Relaxed structures from a DFT study of the recoil ejection of Ge from the surface of initially bare Ge(100), with buckled dimers (p(2×2)), then modified (added O: 1.6 per nm²)

They can include metastable forms, forms that only their symmetry keeps from distorting, and reference structures, such as a clean host or a free molecule. Many lattices were held, and may come from another functional. Learned potentials proposed many of the starting structures, and made any amorphous part.

A slab (56 Ge, 16 H and 2 O atoms), relaxed in r2SCAN with the first 32 atoms held:
74
Lattice="11.3135 0 0 0 11.3135 0 0 0 23.8" pbc="T T F"
H 3.683 0.842 2.007
H 9.322 0.855 2
H 4.815 1.974 2.007
H 10.459 1.992 2
H 0.855 3.665 2
H 6.498 3.683 2.007
H 1.992 4.802 2
H 7.63 4.815 2.007
H 3.665 6.511 2
H 9.34 6.498 2.007
H 4.802 7.649 2
H 10.472 7.63 2.007
H 0.842 9.34 2.007
H 6.511 9.322 2
H 1.974 10.472 2.007
H 7.649 10.459 2
Ge 2.828 0 2.938
Ge 8.485 0 2.938
Ge 0 2.828 2.938
Ge 5.657 2.828 2.938
Ge 2.828 5.657 2.938
Ge 8.485 5.657 2.938
Ge 0 8.485 2.938
Ge 5.657 8.485 2.938
Ge 1.414 1.414 4.353
Ge 7.071 1.414 4.353
Ge 4.243 4.243 4.353
Ge 9.899 4.243 4.353
Ge 1.414 7.071 4.353
Ge 7.071 7.071 4.353
Ge 4.243 9.899 4.353
Ge 9.899 9.899 4.353
Ge 2.911 8.411 5.734
Ge 5.654 0.004 5.756
Ge 11.298 -0.001 5.777
Ge 8.534 2.762 5.774
Ge 2.777 2.878 5.767
Ge 5.651 5.66 5.762
Ge 11.307 5.674 5.787
Ge 8.44 8.542 5.782
Ge 1.535 9.898 7.02
Ge 4.231 1.455 7.091
Ge 7.097 4.219 7.077
Ge 9.878 7.14 7.162
Ge 9.895 1.355 7.322
Ge 1.362 4.253 7.277
Ge 4.254 7.021 7.283
Ge 6.993 9.91 7.27
Ge 0.28 8.381 8.435
Ge 2.846 0.036 8.474
Ge 5.636 2.876 8.486
Ge 8.473 5.645 8.479
Ge 5.609 8.483 8.748
Ge 8.316 0.042 8.767
Ge 11.285 2.82 8.753
Ge 2.813 5.621 8.751
O 10.994 9.769 9.538
Ge 1.55 1.411 10.034
Ge 7.118 6.999 10.041
Ge 7.013 1.628 10.102
Ge 4.134 4.042 10.102
Ge 9.714 4.212 10.094
Ge 4.05 9.873 10.104
Ge 1.515 7.168 10.192
Ge 9.36 9.895 10.505
Ge 10.586 6.382 10.802
Ge 4.887 0.72 10.881
Ge 6.268 4.883 10.877
Ge 0.701 10.625 10.996
Ge 3.173 2.366 11.705
Ge 8.024 3.264 11.742
Ge 8.768 7.812 11.734
O 10.35 10.839 11.712
Ge 2.426 8.896 11.812
